First-principles data

compound; symmetry; functional; remark; energy of mixing from HfN and HfC in the Fm-3m structure [meV/atom]
Hf4C3N; Pm-3m; PET-OMAD-S (machine-learned potential); -; -65.21
Hf4CN3; Pm-3m; DFT (r2SCAN); doubtful: it includes the strain energy of another functional's geometry; -52.20